First-principles data

Q: What does HSE give for Mn4ZnGaC2 in P-6m2?
A: The density of states within about 0.2 eV of the Fermi level is 0.207 states/eV per atom, the spin polarisation near the Fermi level is -1.70 % and the largest spin moment on one atom is 2.801 μB.

Task: estimate the r²SCAN result for a slab cut parallel to the (100) plane of Rh2AgSn2 (thickness: approx. 11 Å, indexing: ordered cell).
Answer: density of states within about 0.2 eV of the Fermi level 0.514 states/eV per atom

Task: estimate the r²SCAN result for a slab cut parallel to the (10-10) plane of TiNbNi2Zn2 (t ≈ 15 Å, outermost Ni atoms replaced with Pd).
Answer: density of states within about 0.2 eV of the Fermi level 0.655 states/eV per atom

Q: What does r²SCAN give for a (100)-oriented surface of In3BiTe4 in I4/mmm, tetragonal (film 6.2 angstroms in thickness) (remark: doubtful)?
A: The density of states within about 0.2 eV of the Fermi level is 0.376 states/eV per atom.

Q: What does r²SCAN+rVV10 give for Pt2NiCuAl6 in Cm, monoclinic?
A: The density of states within about 0.2 eV of the Fermi level is 0.199 states/eV per atom.

Q: What does GGA-PBEsol give for TaRu3Al2 in P4/mmm, tetragonal?
A: The density of states within about 0.2 eV of the Fermi level is 0.372 states/eV per atom, the shear modulus (Hill average) is 123.8 GPa, the Young's modulus (Hill average) is 316.3 GPa, the elastic constant C11 is 429.7 GPa, the elastic constant C12 is 142.7 GPa and the elastic constant C13 is 145.0 GPa.

Task: estimate the HSE result for a (101)-oriented surface of Zr4PtAg in P4/mmm, tetragonal (film 9.5 angstroms in thickness).
Answer: density of states within about 0.2 eV of the Fermi level 0.636 states/eV per atom

Q: What does r²SCAN+SOC give for the (110) surface of SrMg2Au in Cmcm (16.4 Å film) (remark: doubtful)?
A: The density of states within about 0.2 eV of the Fermi level is 0.613 states/eV per atom.

Task: estimate the GGA-PBEsol result for V7Sn in I4/mmm, tetragonal.
Answer: density of states within about 0.2 eV of the Fermi level 1.304 states/eV per atom, shear modulus (Hill average) 57.67 GPa, Young's modulus (Hill average) 156.7 GPa, elastic constant C11 258.8 GPa, elastic constant C12 142.9 GPa and elastic constant C13 146.8 GPa

Q: What does GGA-PBEsol give for the (100) surface of LaCoBN in P4/nmm (16.6 Å film)?
A: The density of states within about 0.2 eV of the Fermi level is 0.282 states/eV per atom.

Q: What does HSE give for a (110)-oriented surface of ordered Mg0.75Zn0.25Au in P4/mmm, tetragonal (film 6.9 angstroms in thickness)?
A: The density of states within about 0.2 eV of the Fermi level is 0.231 states/eV per atom.

Q: What does SG4 give for a (001)-oriented surface of Mg4CuGa in C2/c, monoclinic (film 4.8 angstroms in thickness)?
A: The density of states within about 0.2 eV of the Fermi level is 0.410 states/eV per atom.